Calculated properties

We ran r2SCAN on Sr₃RbAsSe₂ [P4/mmm, tetragonal] (-3% biaxial strain in the (001) plane, other dimensions held) and found that its density of states within about 0.2 eV of the Fermi level is 0.180 states/eV per atom, its energy relative to the unstrained cell is 17.86 meV/atom and its mean in-plane stress, positive in tension is -2.727 GPa.
When NbMn2 [P63/mmc] is calculated with MACE-MPA-0 (machine-learned potential), the volume is 13 Å³ per atom.
We ran PBE on FeCoAgPb [F-43m] (at 3 GPa) and found that its lattice constant a is 6.379 Å, its density is 11.00 g/cm³, its mean distance to the nearest neighbour is 2.762 Å, its shortest distance from Ag to its first shell of neighbours is 2.762 Å, its longest distance from Ag to its first shell of neighbours is 2.762 Å and its change in volume is -2.997 %.
We ran MS2 on MgCe [Pm3̄m, cubic] (+2.4% uniaxial strain along [001]) (remark: doubtful) and found that its density of states within about 0.2 eV of the Fermi level is 1.593 states/eV per atom.
We ran PBEsol on Nb₃Ta₃Si₄ [Amm2, orthorhombic] and found that its density of states within about 0.2 eV of the Fermi level is 0.636 states/eV per atom.
When a sheet of MoSSe (+1% biaxial strain in its plane) is calculated with Stillinger-Weber (force field), the energy relative to the unstrained cell is 2.382 meV/atom and the mean in-plane stress, positive in tension is 1.244 N/m.
We ran PBE on Ni₁₂Lu₂AsP₆ [Pm, monoclinic] and found that its formation energy is -0.7 eV per atom.
We ran GFN1-xTB (tight binding) on Ge₇Sn [Amm2, orthorhombic] and found that its volume is 25 Å³ per atom.
When Al₃As₃N₈ [Pm, monoclinic] is calculated with rev-vdW-DF2 (remark: doubtful: it includes the strain energy of another functional's geometry), the formation energy is -0.3 eV per atom.
We ran r2SCAN on Al₃GaCu₂ [Pmmm, orthorhombic] and found that its density of states within about 0.2 eV of the Fermi level is 0.297 states/eV per atom.
We ran rev-vdW-DF2 on CuSn3O4 [Fmm2] and found that its volume is 17 Å³ per atom.
When FeRuTi₂O₆ [R3, rhombohedral] is calculated with RPBE (remark: doubtful: it includes the strain energy of another functional's geometry), the formation energy is -1.9 eV per atom.
We ran PBE on In₃P₂As [Imm2, orthorhombic] and found that its shear modulus (Hill average) is 29.00 GPa, its Young's modulus (Hill average) is 73.99 GPa, its Poisson's ratio (Hill average) is 0.276, its Vickers hardness (empirical estimate) is 4.379 GPa, its longitudinal speed of sound in a polycrystal is 4.393 km/s and its transverse speed of sound in a polycrystal is 2.445 km/s.
When Hg₂AsF [P6̄m2, hexagonal] (+0.75% biaxial strain in the (0001) plane) is calculated with PBE, the theoretical band gap is 0.0 eV.
When Na₃SbS₃ [R3c, rhombohedral] (at 2 GPa) is calculated with PBEsol, the theoretical band gap is 2.3 eV.
We ran PBEsol on PbCsBrCl₂ perovskite [P4/mmm, tetragonal] (+0.75% uniaxial strain along [001]) and found that its lattice constant a is 5.613 Å, its lattice constant c is 5.946 Å, its density is 4.351 g/cm³, its mean distance to the nearest neighbour is 3.072 Å, its shortest distance from Cs to its first shell of neighbours is 3.969 Å and its longest distance from Cs to its first shell of neighbours is 4.089 Å.
We ran PBE on AlGaN₂ [P3m1, trigonal] (+1.5% shear strain between [0001] and [1-100]) and found that its mean distance to the nearest neighbour is 1.925 Å, its shortest distance from N to its first shell of neighbours is 1.910 Å and its longest distance from N to its first shell of neighbours is 1.987 Å.
We ran PBE on TaTiGe₄ [F222, orthorhombic] and found that its formation energy is -0.3 eV per atom.
When MoSeTe [P3m1, trigonal] is calculated with LDA (remark: doubtful), the density of states within about 0.2 eV of the Fermi level is 0.274 states/eV per atom.
We ran LDA on Ti2SeS [Pmc21] and found that its volume is 15 Å³ per atom.
We ran HSE06@PBE on Hf₂PbSrO₆ [P4/mmm, tetragonal] and found that its theoretical band gap is 4.6 eV.
We ran PBE on Al₃Pt₂ [P6₃/mmc, hexagonal] (on the lattice of Pt2Si3) and found that its density of states within about 0.2 eV of the Fermi level is 0.422 states/eV per atom.
We ran GFN1-xTB (tight binding) on Al₂AsP [P3m1, trigonal] (+3% biaxial strain in the (10-10) plane) and found that its lowest optical phonon at the zone centre (negative if imaginary) is 70.05 cm⁻¹.
We ran PBEsol on MnSrCO₂ [Pmmm, orthorhombic] (+1% uniaxial strain along [100]) and found that its volume is 11 Å³ per atom.
When Ge₃Si₃N₈ [Pm, monoclinic] is calculated with PBE, the mean electron effective mass is 0.36 electron masses.
We ran PET-OMat-S (machine-learned potential) on Ta6PtPd [P4/mmm] and found that its bulk modulus is 202 GPa.
When In₆PAs₃Sb₂ [P3m1, trigonal] (+1.2% biaxial strain in the (0001) plane) is calculated with SevenNet-0 (machine-learned potential), the volume is 25 Å³ per atom.
We ran r2SCAN on Mo₃W [Cmmm, orthorhombic] (-1.5% uniaxial strain along [010]) and found that its lowest optical phonon at the zone centre (negative if imaginary) is 101.7 cm⁻¹.
We ran PBE on Al₅LiS₈ [F4̄3m, cubic] and found that its bulk modulus is 76 GPa.
We ran PBE+U on MnP₂O₇ [P6₃/m, hexagonal] (no spin) (remark: doubtful: it includes the strain energy of another functional's geometry) and found that its energy relative to the ferromagnetic start is 2964 meV per Mn atom.
We ran MACE-MPA-0 (machine-learned potential) on PtMn₃O [P4̄m2, tetragonal] (+1.6% uniaxial strain along [110]) (remark: doubtful) and found that its energy relative to the unstrained cell is 0.679 meV/atom and its uniaxial stress, positive in tension is 0.857 GPa.
We ran r2SCAN on a sheet of HfTe₅ (-1.5% biaxial strain in its plane) (remark: doubtful) and found that its energy relative to the unstrained cell is 4.720 meV/atom.